Calculated properties

r2SCAN meta-GGA predicts that ScHfZn4 (No. 216) has a density of 8.22 g/cm³, an energy above competing phases of 41 meV/atom, a cohesive energy of 3.02 eV/atom and a states at Fermi level of 0.50 per eV per atom.
r2SCAN meta-GGA gives Tm3BO6 (No. 36) a density of 8.83 g/cm³ and an energy above competing phases of 68 meV/atom.